Calculated properties

Calculations on MoF6 adsorbed on a full inhibitor layer of (dimethylamino)trimethylsilane (bound by SiMe3(NMe2) + H* → SiC3H9* + C2H7N; 2.7 per nm²) on a-Al<sub>2</sub>O<sub>3</sub> (7.2 OH/nm²) (1.11 nm² cell) with r2SCAN+rVV10 (remark: not checked against measurements; one patch of a glass that a learned potential made; the slab has a lower form) yield a molecular adsorption energy (negative if bound) of -0.54 eV.